With LDA, we obtain for a (110)-oriented film of GaN (thickness ~8 Å, Al replacing the outermost Ga atoms) an ionization energy of 4.7 eV. With HSE03, we obtain for a nanosheet of InSe2 (#12) (N = 2 layers) an ionization energy of 5.9 eV. Calculations on the (010) face of MgCd3SSe3 (#8) (film thickness 8.5 Å) with GGA-PBEsol yield an ionization energy of 6.0 eV. Calculations on the (001) surface of YbBr2 (Pbcn) (10.8 Å film) with TM (remark: 4f levels left out) yield an ionization energy of 6.9 eV. Calculations on a nanosheet of ZrSnS4 (#11) (N = 2 layers) with r²SCAN+D3(BJ) yield an ionization energy of 6.9 eV. With r²SCAN+D4, we obtain for the (11-20) face of RbK2Bi (#187) (film thickness 15.4 Å) an ionization energy of 2.7 eV. With HSE, we obtain for the (100) face of Rb2NiH4 (#139) (film thickness 8.8 Å) an ionization energy of 4.4 eV. With MS-B86bl, we obtain for a (001) film of BiF2Cl (about 14 Å thick (on the ordered crystal's own axes)) an ionization energy of 7.9 eV. With r²SCAN+D4, we obtain for the (100) face of Cu2InAlTe4 (#82) (film thickness 6.1 Å) an ionization energy of 5.0 eV. Calculations on the (100) face of Cd3SnSe4 (#121) (film thickness 9.4 Å) with HSE yield an ionization energy of 5.6 eV. Calculations on the (110) face of Ca2Ti3O8 (#12) (film thickness 5.2 Å) with GGA-PBEsol yield an ionization energy of 6.6 eV. Calculations on the (110) face of SrYAgSSe2 (#63) (film thickness 7.8 Å) with HSE03 yield an ionization energy of 5.5 eV. Calculations on the (110) surface of K2NaIrH6 (Fm-3m) (11.3 Å film) with HSE yield an ionization energy of 5.0 eV. With GGA-PBEsol, we obtain for the (010) face of Mg6S5Se (#12) (film thickness 5.5 Å) an ionization energy of 4.6 eV. Calculations on a (001)-oriented film of Mg2ZnO3 (film thickness ~13 Å, {100}-oriented with respect to the parent cubic axes) with HLE17 yield an ionization energy of 6.5 eV. With GGA-PBEsol, we obtain for the (010) face of Rb2WF4Cl2 (#12) (film thickness 6.2 Å) an ionization energy of 2.4 eV. Calculations on the (001) face of rutile PbO2 (film thickness 3.4 Å) with GGA-PBEsol yield an ionization energy of 7.8 eV. With r²SCAN+rVV10, we obtain for the (010) surface of GeSi5 (P21/m) (7.7 Å film, hydrogen-capped) an ionization energy of 4.8 eV. Calculations on the (010) face of KNa2P (#59) (film thickness 16.0 Å) with GGA-PBEsol yield an ionization energy of 2.6 eV. With LDA, we obtain for the (010) surface of CaMg5Se6 (C2/m) (11.7 Å film) an ionization energy of 5.2 eV. Calculations on a nanosheet of WMo4S4Se6 (#8) (N = 2 layers) with HSE12 (remark: doubtful) yield an ionization energy of 6.0 eV. With r²SCAN, we obtain for the (11-20) face of CdZn4S2Te3 (#160) (film thickness 6.2 Å) an ionization energy of 5.7 eV. Calculations on the (010) face of HgZnTe2 (#33) (film thickness 8.9 Å) with HSE yield an ionization energy of 5.7 eV. With HISS, we obtain for the (110) face of SrHN (#107) (film thickness 15.9 Å) an ionization energy of 3.2 eV.